ωB97M-V//r2SCAN+rVV10 predicts that the etch step *Hf + *OH + HF(g) + NH3(g) → *Hf-F + H2O(g) + NH3(g) (HF turning OH into H2O, with NH3 as the proton's relay) on monoclinic HfO2(-111), hydroxylated (2.3 nm⁻² terminal OH, 2.3 nm⁻² bridging OH, 2.3 nm⁻² H2O) (in-plane supercell area: 1.31 nm2) (remark: not checked against measurements; a better way to the gas may need less; the product is barely a minimum) has a desorption energy of both gaseous products of 1.70 eV.
rev-vdW-DF2//r2SCAN+rVV10 gives the etch step (*O)SiF3 + HF(g) + HF(g) → *OH + HF(g) + SiF4(g) (HF breaking the last Si-O back bond, with a second HF as the proton's relay; once the site has reacted with 2 HF) on amorphous SiO2 with 4.1 OH per nm² (at a site where one Si atom starts bonded to F at 1.56, F at 1.57, F at 1.57, O at 1.60 Å, 1.45 nm² cell) (remark: not checked against measurements; a better way to the gas may need less; one patch of a glass that a learned potential made; one site of one small amorphous model; the surface is metastable, as it has a lower form) a desorption energy of both gaseous products of 0.72 eV.
RPBE//r2SCAN+rVV10 gives the etch step *AlCl + *OH + HF(g) + HF(g) → *AlCl-F + HF(g) + H2O(g) (HF turning OH into H2O, with a second HF as the proton's relay) on chlorinated α-Al2O3(0001) (terminal Cl: 5.1 nm⁻², bridging OH: 5.1 nm⁻²) (lateral cell size: 1.37 nm²) (remark: not checked against measurements; includes a rearrangement after desorption; the product is barely a minimum) a desorption energy of both gaseous products of -1.58 eV.